DFT (LDA) predicts that CsBa₂PI₂ (space group #187) (shear strain of +1.12% between the [0001] and [11-20] directions) has a mean distance to the nearest neighbour of 3.381 Å, a shortest distance from P to its first shell of neighbours of 3.154 Å and a longest distance from P to its first shell of neighbours of 3.171 Å.
HSEsol gives Mg₆S₃Te₂Se (space group #157) a theoretical band gap of 2.71 eV.
PET-OMat-S (machine-learned potential) gives CrTiCN (space group R3m) (remark: not the ground state) a bulk modulus of 215 GPa.
bond-order (force field) predicts that Cd₂SeTe (space group #160) (ε_biax = +2.4% in the (0001) plane) has a volume of 31.6 Å³/atom.